Simulation summary

compound, space group, case, functional, remark, formation energy per atom [eV per atom]
CsKAu₂Cl₈, "C2, monoclinic", "SL with (m, n) = (1, 1)", PET-OMAD-S+D3(BJ) (machine-learned potential), -, -1.0
SrCeN₂, "R3̄m, rhombohedral", -, DFT (PBEsol), -, -1.3
damiaoite (PtIn₂), -, -, WC, -, -0.5
HfTiAg₂, "Pmm2, orthorhombic", "SL with (m, n) = (3, 3)", MACE-MPA-0 (machine-learned potential), -, -0.1
ZrRu₂SiGe, "P4/mmm, tetragonal", "SL with (m, n) = (1, 1)", vdW-DF, doubtful: it includes the strain energy of another functional's geometry, -0.4
CeCuSi, "P6₃/mmc, hexagonal", -, DFT (PBEsol), -, -0.5
HfZrRu₂N₄, "P2/m, monoclinic", -, PET-MAD-S 1.6 (machine-learned potential), -, -0.9
Cr₂CN, "P6̄m2, hexagonal", "SL with (m, n) = (1, 1)", RPA@r2SCAN, -, -0.3
TaNbTe₄, "P3m1, trigonal", "SL with (m, n) = (2, 2)", rev-vdW-DF2, doubtful: it includes the strain energy of another functional's geometry, -0.3
HfPdRuCu, P4/mmm, 2 + 2 superlattice, TM, -, -0.4
CrRu5, P4/mmm, -, LAK, doubtful: it includes the strain energy of another functional's geometry, 0.3
Cs₂Pb₂AsP, "R3m, rhombohedral", "SL with (m, n) = (1, 1)", hybrid DFT (HSE06), -, -0.3
GeInBiSe, "P3m1, trigonal", -, MACE-MPA-0+D3(BJ) (machine-learned potential), -, -0.1
CaYSeS, "P4/mmm, tetragonal", "SL with (m, n) = (1, 1)", r2SCAN+SOC, doubtful: it includes the strain energy of another functional's geometry, -2.2
Ir₂Rh₄Al₃Ga₃, "Pmmm, orthorhombic", "SL with (m, n) = (1, 1)", PET-OMat-S (machine-learned potential), -, -0.8
Au₃GaTe₂Se₂, "Fmm2, orthorhombic", "SL with (m, n) = (1, 1)", PET-OMat-S (machine-learned potential), -, -0.1